B2GP-PLYP-D3(BJ)//ωB97X-D3(BJ) predicts that the gas-phase ion-pair formation e⁻ + Bi(SiH3)2 → Bi(SiH3)⁺ + SiH3⁻ + e⁻ (remark: not checked against measurements) has a minimum energy thermochemically required for the reaction at 0 K of 8.29 eV. r2SCAN-D4//ωB97X-D3(BJ) predicts that dissociative ionization of gaseous CrO₂(OH) by electron impact to give CrO₂ + OH⁺ + 2 e⁻ (remark: not checked against measurements; the double hybrid and the other functionals disagree) has a minimum energy thermochemically required for the reaction at 0 K of 17.37 eV. PBE0-D3(BJ)//ωB97X-D3(BJ) gives the gas-phase ion-pair formation e⁻ + SnH2(NH2) → SnH2⁺ (as loosely held pieces) + NH2⁻ + e⁻ (remark: not checked against measurements) a minimum energy thermochemically required for the reaction at 0 K of 9.32 eV. B2GP-PLYP-D3(BJ)//ωB97X-D3(BJ) gives the gas-phase dissociative ionization e⁻ + SnMeF → SnMe⁺ + F + 2 e⁻ (remark: not checked against measurements) a minimum energy thermochemically required for the reaction at 0 K of 11.78 eV.